{"formula": "diamond cubic Si", "sg": "Fd-3m", "case": "Ge on Si's site next to Te on Si's site, charge 0", "xc": "r2SCAN meta-GGA", "remark": "such values missed their lab check; one k-point can split like atoms by about 0.3 eV; the frozen core may make Si's shifts 10 to 20% too large", "initial-state EB(defective) − EB(pristine) for Si 2p, averaged over 3 atoms 4.7 Å from the defect center [eV]": 0.03}
{"formula": "4H-silicon carbide", "sg": "P6_3mc", "case": "substitutional scandium on the silicon site adjacent to substitutional beryllium on the silicon site (Sc_Si–Be_Si), 4H, q = -1, Si site (4 × C at 1.88–1.89 Å)", "xc": "r2SCAN meta-GGA", "remark": "such values missed their lab check; HSE06 may give another structure", "Si 2p XPS binding energy shift from the pristine host (initial-state approximation, one atom 4.0 Å away from the defect center) [eV]": -0.57}